Calculations on a surface O atom (bonded to H and 2 La; accepting an H bond from O, donating an H bond to Cl; level with the adsorbate-free surface's top heavy atom) beside reacted SiHCl3 (split into Cl2HSi (on O) and Cl (on La)) on hydroxylated hexagonal La2O3(0001), with 10.0 OH per nm² (coverage 0.83 per nm²) with r2SCAN ΔSCF on r2SCAN+rVV10 geometries (remark: its lab check passed, but had no case like this; one of several forms of this termination; the surface is metastable, as it has a lower form; the substrate's O line converged slowly; other products may be lower) yield an initial-state contribution to the O 1s core-level shift relative to the substrate peak of 1.07 eV. Calculations on an O atom (bonded to 1 Zn at 1.91 Å and 2 In at 2.10 to 2.23 Å; 2.7 Å from the defect's centre; 1.5 Å into the amorphous InGaZnO4 from the interface) at Cu on Ga's site with added H (charge 0; spin moment 1 μB; 3.6 Å into the amorphous InGaZnO4 from the interface) in a stack of atomistic model 2 of the all-amorphous SiO2-on-InGaZnO4 stack with PBEsol ΔSCF on HSE06 geometries (remark: atoms' shifts narrowly missed their lab check; one small model of the interface; a lower structure may be missing) yield a ΔEB^initial(O 1s) vs. the same atom without the defect of -0.26 eV and a final-state contribution to the O 1s core-level shift relative to the same atom without the defect of -0.35 eV. Calculations on an O atom (in O2; bonded to O) of reacted O3 (split into H2NO (with NH2 from the slab, with no bond to the surface) and O2 (on Ga)) on NH2/H-terminated GaN(10-10) (one NH2 on each top-layer Ga, one H on each top-layer N) (coverage 1.01 per nm²) with r2SCAN ΔSCF on r2SCAN+rVV10 geometries (remark: not checked against measurements; other products may be lower) yield an initial-state part of the O 1s shift (relative to O bonded to 2 O in gaseous O3) of -7.21 eV. With r2SCAN ΔSCF on r2SCAN+rVV10 geometries, we obtain for an O atom (bonded to Mo, and to Hf of the surface; one of 2 alike) of intact adsorbed MoO2Cl2 on amorphous HfO2 surface with F at an areal density of 6.7 atoms/nm² (coverage 0.84 per nm²) (remark: not checked against measurements; one small patch, and a learned potential made the glass; the surface is metastable, as it has a lower form; at best metastable, as a reacted form is lower) an initial-state contribution to the O 1s core-level shift relative to O bonded to Mo in gas-phase MoO2Cl2 of 1.22 eV.